{"formula": "monoclinic Ba₂Pd₆AuSi", "sg": "C2/m", "xc": "r²SCAN", "unsigned quadrupole coupling constant (QCC) of Au [MHz]": 493, "frequency of the uppermost Au NQR line [MHz]": 249}
{"formula": "orthorhombic PdAu", "sg": "Pmma", "xc": "r²SCAN", "unsigned quadrupole coupling constant (QCC) of Au [MHz]": 15.9, "frequency of the uppermost Au NQR line [MHz]": 8.87}
{"formula": "trigonal NiAuGe₂", "sg": "P3̄m1", "xc": "r²SCAN", "unsigned quadrupole coupling constant (QCC) of Au [MHz]": 328, "frequency of the uppermost Au NQR line [MHz]": 164}
{"formula": "Sr2Au3In6", "sg": "P-62m", "xc": "r²SCAN", "unsigned quadrupole coupling constant (QCC) of Au [MHz]": 132, "frequency of the uppermost Au NQR line [MHz]": 74.0}
{"formula": "CeIBr", "sg": "P63/mmc", "xc": "r²SCAN+rVV10", "unsigned quadrupole coupling constant (QCC) of Br [MHz]": 7.02, "frequency of the uppermost Br NQR line [MHz]": 3.51}
{"formula": "tetragonal Cs₄HgCl₆", "sg": "P4/mnc", "xc": "r²SCAN+rVV10", "unsigned quadrupole coupling constant (QCC) of Hg [MHz]": 395, "frequency of the uppermost Hg NQR line [MHz]": 197}
{"formula": "orthorhombic Cr₂CoIr", "sg": "Pmm2", "xc": "r²SCAN", "unsigned quadrupole coupling constant (QCC) of Ir [MHz]": 185, "frequency of the uppermost Ir NQR line [MHz]": 104}
{"formula": "tetragonal Cu₂Au₂Sb", "sg": "P4/mbm", "xc": "r²SCAN", "unsigned quadrupole coupling constant (QCC) of Au [MHz]": 136, "frequency of the uppermost Au NQR line [MHz]": 73.7}
{"formula": "tetragonal Cu₂AuInS₄", "sg": "I4̄2m", "xc": "r²SCAN", "unsigned quadrupole coupling constant (QCC) of Au [MHz]": 33.6, "frequency of the uppermost Au NQR line [MHz]": 16.8}
{"formula": "tetragonal BaSrAg", "sg": "I4mm", "xc": "r²SCAN", "unsigned quadrupole coupling constant (QCC) of Sr [MHz]": 8.03, "frequency of the uppermost Sr NQR line [MHz]": 1.34, "Ag-site Vzz [×10²¹ V/m²]": 2.02, "Ag-site field-gradient asymmetry parameter": 0.00}
{"formula": "monoclinic Sr₂Ca₃Ga₂", "sg": "C2/m", "xc": "r²SCAN", "unsigned quadrupole coupling constant (QCC) of Ga [MHz]": 25.0, "frequency of the uppermost Ga NQR line [MHz]": 14.1}
{"formula": "tetragonal Li₄Mg₂HgGa", "sg": "P4̄m2", "xc": "r²SCAN", "unsigned quadrupole coupling constant (QCC) of Hg [MHz]": 44.2, "frequency of the uppermost Hg NQR line [MHz]": 22.1}
{"formula": "monoclinic SrAuSn", "sg": "C2/m", "xc": "r²SCAN", "unsigned quadrupole coupling constant (QCC) of Au [MHz]": 219, "frequency of the uppermost Au NQR line [MHz]": 111}
{"formula": "hexagonal Pd₃Au₃Zn₂", "sg": "P6̄2m", "xc": "r²SCAN", "unsigned quadrupole coupling constant (QCC) of Au [MHz]": 90.2, "frequency of the uppermost Au NQR line [MHz]": 45.1}
{"formula": "Rb3LiOsO4", "sg": "C2/c", "xc": "r²SCAN", "unsigned quadrupole coupling constant (QCC) of Os [MHz]": 581, "frequency of the uppermost Os NQR line [MHz]": 295}
{"formula": "hexagonal Sr₂IrGa₃", "sg": "P6₃/mmc", "xc": "r²SCAN", "unsigned quadrupole coupling constant (QCC) of Ir [MHz]": 169, "frequency of the uppermost Ir NQR line [MHz]": 84.6}